The reaction [C5H7O2]* + Hf(NMe2)4 → NMe2* + [C5H7O2]Hf(NMe2)3* (Hf(NMe2)4 = tetrakis(dimethylamido)hafnium) at a full inhibitor layer of acetylacetone (enol) (bound by Hacac → C5H7O2* + ½ H2; 3.4 per nm²), less one molecule per cell, on bare (100) face of TiN (1.78 nm² of surface per supercell) was studied in rev-vdW-DF2//r2SCAN+rVV10 (remark: not checked against measurements), where its TS energy relative to separated reactants equals 1.30 eV and its surface reaction barrier starting from the adsorbed state equals 1.82 eV. The reaction GeH4 → GeH3* + H* on pristine Si(100) with tilted dimers in a p(2×2) arrangement (1.18 nm² of surface per supercell) was studied in r2SCAN+rVV10, where its Ge–Si separation at the saddle point for the bond that forms equals 2.97 Å, its H–Si separation at the saddle point for the bond that forms equals 1.60 Å, its Ge–H separation at the saddle point for the bond that breaks equals 1.81 Å, its TS imaginary frequency (lower bound) equals 209 cm^-1 and its ΔZPE‡ relative to the separated reactants equals -0.01 eV. Within HSE06 on r2SCAN geometries, an O atom (bonded to 1 In, 1 Ga and 2 Zn; 3.07 Å from the defect) at an O vacancy holding two H (charge +2; as one H on metal and a hydroxyl; the missing O was bonded to 1 In, 1 Ga and 2 Zn; nearest metals Ga at 1.9 Å, Zn at 2.1 Å, Zn at 2.5 Å, In at 2.6 Å and Ga at 3.5 Å) in a-InGaZnO$_{4}$ (cooling rate 3 K/ps) (remark: such values missed their lab check; a learned potential made the glass; includes a lasting rearrangement of the glass) is found to have a nuclear quadrupole coupling constant C_Q of ¹⁷O of 2.52 MHz. Within r2SCAN+rVV10, H$_{2}$S/H:4H-SiC(000$\bar{1}$), with each top-layer C bonded to a single H (adsorbed without dissociation, 1.02/nm²) is found to have a closest nonbonded H···H contact between adsorbate and surface of 2.32 Å and a largest S-H bond length change upon adsorption of 0.002 Å. Within r2SCAN+rVV10, wurtzite AlN with 4.17% Li and 4.17% V on the cation sublattice (unstressed, disorder represented by a single Al$_{44}$Li$_{2}$V$_{2}$N$_{48}$ quasirandom cell) is found to have a mean BEC of Al perpendicular to c of 2.58 e, a mean Z*$_{33}$ of Al (3 ∥ c) of 2.74 e, a mean BEC of Li perpendicular to c of 0.91 e, a mean Z*$_{33}$ of Li (3 ∥ c) of 1.03 e, a mean BEC of V perpendicular to c of 2.96 e and a mean Z*$_{33}$ of V (3 ∥ c) of 3.63 e. Within PBE0-D3(BJ)//ωB97X-D3(BJ), the gas-phase dissociative electron attachment e⁻ + GeBrI → GeI⁻ + Br (remark: not checked against measurements) is found to have a thermodynamic threshold energy at 0 K of 1.87 eV. Within transition-state theory on optB88-vdW//r2SCAN+rVV10, the reaction [C2H3O2]* + Hf(NMe2)4 → NMe2* + [C2H3O2]Hf(NMe2)3 (Hf(NMe2)4 = tetrakis(dimethylamido)hafnium) at a full inhibitor layer of acetic acid (bound by AcOH + OH* → C2H3O2* + H2O; 3.4 per nm²), less one molecule per cell, on amorphous SiO$_{2}$ surface with an OH density of 4.1 nm⁻² (cell footprint 1.45 nm², gas pressure set to 10 Pa) (remark: not checked against measurements; an unconfirmed saddle; one patch of a glass that a learned potential made; the slab has a lower form; with estimated vibrations) is found to have a log k (base 10, k in s⁻¹) for the surface reaction from the adsorbed state at 250 °C of 9.3. Within r2SCAN ΔSCF, P$_{\mathrm{Hf}}$ in monoclinic hafnium(IV) oxide (charge +1, atom: Hf with 6 O at 1.97 to 2.24 Å, 4.0 Å from the defect) (remark: such values missed their lab check, which had only other elements; the frozen core may make Hf's shifts 10 to 20% too large) is found to have a Hf 4f core-level shift relative to the perfect crystal of 0.19 eV, a Hf 4f BE shift due to initial-state effects, relative to the perfect lattice of 0.18 eV and a final-state relaxation contribution to the Hf 4f BE shift from the perfect-lattice value of 0.01 eV. NiI* → Ni* + I* on the Al,Ni-terminated (110) face of NiAl was studied in RPBE//rev-vdW-DF2 (remark: this method puts whole depositions too far uphill), where its reaction energy for separately adsorbed reactants and products equals 0.25 eV. Within HISS, interstitial H in amorphous In-Ga-Zn oxide (In:Ga:Zn = 5:1:3) (mean over sites) (remark: a learned potential made the glass; not checked against measurements) is found to have a depth of the (+1/-1) level below the conduction band edge with only the hydride included in charge state -1 of -0.87 eV. Within DFT (PBEsol), O at an interstitial position in the asymmetric Σ33 interface between ($\bar{2}$ $\bar{1}$3 5)- and ($\bar{3}$ $\bar{3}$ 2)-faced bcc Mo grains, 33.6° misorientation (rank 1 among 90 sites, lowest MLIP energy first, solute density 0.72 nm⁻²) (remark: not checked against measurements) is found to have an impurity segregation energy from the most stable site in the molybdenum bulk (negative if the impurity is bound) of -2.51 eV. A Ga atom (neighbours O at 1.84, 1.88, 1.90, 2.09 and 2.10 Å; nearest metal Zn at 3.04 Å; 4.66 Å from the defect) at an O vacancy holding one H (charge 0; as H on metal; the missing O was bonded to 1 In and 2 Ga; nearest metals Ga at 1.6 Å, Ga at 1.9 Å, In at 2.5 Å, Zn at 3.3 Å and In at 3.5 Å) in amorphous In-Ga-Zn oxide (In:Ga:Zn = 1:3:2) was studied in LAK on r2SCAN geometries (remark: not checked against measurements; a learned potential made the glass; it may ionize in a larger cell; the isotropic part lacks core polarization; this form is never the stable one in HSE06), where its a$_{iso}$ for ⁶⁹Ga equals 83.3 MHz, its ⁶⁹Ga hyperfine tensor eigenvalue closest to zero equals 80.1 MHz, its intermediate-magnitude principal component of the gallium-69 hyperfine interaction equals 80.4 MHz and its largest-magnitude principal component of the gallium-69 hyperfine interaction equals 89.3 MHz. the reaction Ru(cyclo[C(CH(CH3)2)CHCHC(CH2)CHCH])(tmm)* → Ru(tmm)* + cyclo[C(CH(CH3)2)CHCHC(CH2)CHCH]* on Ru(0001) (tmm: trimethylenemethane) was studied in r2SCAN+rVV10//rev-vdW-DF2 (remark: this method puts whole depositions too far uphill), where its reaction energy for separately adsorbed reactants and products equals -0.30 eV. the appearance of O⁺ from gaseous IrO$_{2}$F under electron impact (co-products: IrOF + 2 e⁻) was studied in CCSD(T)//ωB97X-D3(BJ) (remark: not checked against measurements; some of this molecule's thresholds have a large triples correction), where its thermodynamic threshold energy at 0 K equals 17.78 eV. Within r2SCAN-D4/SMD//B3LYP-D4, the aqueous cleavage of the Si-H bond of SiH(SiH3)2-H (a cluster model of silicon) by water (3 further explicit waters, in pure water, an alternative to the lowest path found, direct path with no adduct) (remark: this method missed its lab check) is found to have an activation free energy at 25 °C (largest rise from the reactants or any earlier minimum) of 111.8 kJ mol⁻¹. He migration by the interstitial mechanism in NiSi in Pnma (on the way He takes a site of Si and pushes that atom out) was studied in RPBE on rescaled r2SCAN geometries (remark: not checked against measurements), where its classical energy barrier to three-dimensional migration (no ZPE) equals 1.02 eV and its energy barrier to diffusion in 3D with zero-point vibrational energy from r2SCAN equals 0.97 eV. Within ωB97M-V//ωB97X-D3(BJ), F atom loss from gaseous ZrHF to form ZrH (remark: not checked against measurements; a ground state's spin is unsure) is found to have a BDE at 0 K of 6.80 eV. Within scalar-relativistic Hartree-Fock, an isolated neutral P–Tc atom pair (lowest-energy state found, with respect to the isolated atoms) (remark: not checked against measurements) is found to have an interatomic potential at 0.2 Å of 11604.7 eV, an interatomic potential at 0.25 Å of 7106.5 eV, an interatomic potential at 0.3 Å of 4665.2 eV, an interatomic potential at 0.35 Å of 3250.2 eV, an interatomic potential at 0.4 Å of 2323.1 eV and an interatomic potential at 0.45 Å of 1657.9 eV. The reaction HfCp(OMe)3 → C8H13HfO3* + H* (by C-H scission; HfCp(OMe)3 = (cyclopentadienyl)trimethoxohafnium) at a full inhibitor layer of acetylacetone (enol) (bound by Hacac → C5H7O2* + ½ H2; 2.7 per nm²), less one molecule per cell, on pristine W(110) (cell footprint 1.48 nm², gas pressure set to 10 Pa) was studied in transition-state theory on rev-vdW-DF2//r2SCAN+rVV10 (remark: not checked against measurements; from a constrained structure, not a true saddle; other bonds change too; with estimated vibrations), where its common logarithm of the rate coefficient for the reverse process (per second) at 250 °C equals -5.0. In$_{\mathrm{Al}}$ in α-aluminum(III) oxide (orientationally averaged, 1×10²⁰ cm⁻³ defects in the -2 charge state, In displaced from the lattice site on relaxation, without phonon–carrier scattering) was studied in r2SCAN + T-matrix and Boltzmann transport (remark: this method missed its lab check on dopants that give free carriers; the defect's scattering is probably a little low; may not be converged in the phonon mesh), where its relative lowering of the 300 K lattice thermal conductivity equals 36 % and its extra thermal resistivity at T = 300 K equals 14 m K/kW. S$_{\mathrm{O}}$ in bixbyite diindium trioxide in Ia$\bar{3}$ (charge +1, spin 1/2, about C1 symmetry, nucleus: O with 4 In at 2.13 to 2.26 Å, 3.12 Å from the atom with the most spin) was studied in PBEsol on HSE06 geometries (remark: this charge is never the stable one), where its isotropic ¹⁷O hyperfine constant A$_{iso}$ equals -12.9 MHz, its ¹⁷O axial hyperfine parameter b with A∥ = a + 2b equals -9.12 MHz, its ¹⁷O quadrupolar coupling constant C$_{Q}$ equals -2.06 MHz and its local spin population from Voronoi analysis equals 0.058 electrons. Within DFT (r2SCAN), H interstitial in 1:4:1 (In:Ga:Zn) amorphous In-Ga-Zn oxide (q = -1, H–Zn = 1.67 Å, H–In = 1.82 Å, nearest O at 2.44 Å from H) (remark: a learned potential made the glass; this method's wavenumbers just missed their lab check) is found to have a largest harmonic wavenumber of the hydrogen vibrations of 1815 cm^-1 and a net charge on H by Bader partitioning of -0.44 e. Within DFT (r2SCAN), Ti at the coincidence interface of Cu(111) with Ru(0001) (substituting on the most open Cu site, one solute atom per 0.72 nm², matched at 13:12 surface cells, rotated by 16.1°, Ru strained by -2.7% and -2.7%) (remark: not checked against measurements; an idealized interface, with no sites tried inside the Ru) is found to have an E$_{seg}$ relative to a substitutional site in bulk Cu (negative if bound) of -1.04 eV. the fragmentation of gaseous RuOBr⁺ to RuBr⁺ and a neutral O atom was studied in ωB97M-V//ωB97X-D3(BJ) (remark: not checked against measurements; a ground state's spin is unsure), where its reaction energy for dissociation at 0 K equals 3.56 eV.